DFT results

bare β-Si3N4(0001), F atom (bonded to C; F-C 1.39 Å; one of 3 alike) of intact adsorbed hexafluorobutadiene, coverage 0.67 per nm²; HSE06 ΔSCF on r2SCAN+rVV10 geometries (remark: its lab check passed, but had no case like this; the surface is metastable, as it has a lower form; at best metastable, as a reacted form is lower); F 1s BE (vs. E_vac of the adsorbate-free surface, one-point calibration to experiment) 692.09 eV
fluorinated (-111) facet of m-HfO2 (θ_F = 18.3 nm⁻²), surface F atom (bonded to 2 Hf; 1.3 Å below the adsorbate-free surface's top heavy atom) beside intact adsorbed Si(OEt)4, coverage 0.76 per nm²; r2SCAN ΔSCF on r2SCAN+rVV10 geometries (remark: its lab check passed, but had no case like this; the surface is metastable, as it has a lower form; a bond of the surface opens); F 1s BE (vs. E_vac of the adsorbate-free surface, one-point calibration to experiment) 693.08 eV
am-Al2O3 with a surface F concentration of 7.2 at./nm², F atom (bonded to C; F-C 1.30 Å; one of 4 alike) of intact adsorbed hexafluorobutadiene, coverage 0.90 per nm²; HSE06 ΔSCF on r2SCAN+rVV10 geometries (remark: its lab check passed, but had no case like this; one small patch, and a learned potential made the glass; the surface is metastable, as it has a lower form); F 1s BE (vs. E_vac of the adsorbate-free surface, one-point calibration to experiment) 694.87 eV
bare Al(111) slab, F atom (bonded to Al of the surface; one of 3 alike) of reacted SF6 (split into F3S (with no bond to the surface) and 3 × F (on Al)), coverage 0.91 per nm²; PBEsol ΔSCF on r2SCAN+rVV10 geometries (remark: its lab check passed, but had no case like this; other products may be lower); F 1s BE (vs. E_F, one-point calibration to experiment) 683.98 eV
dimerized Si(100) (2×1) with a monolayer of F, one on each dimer atom, F atom (bonded to Si of the surface; one of 2 alike) of reacted SF6 (split into F4S (with no bond to the surface) and 2 × F (on Si)), coverage 0.85 per nm²; r2SCAN ΔSCF on r2SCAN+rVV10 geometries (remark: its lab check passed, but had no case like this; other products may be lower); F 1s BE (vs. E_vac of the adsorbate-free surface, one-point calibration to experiment) 692.20 eV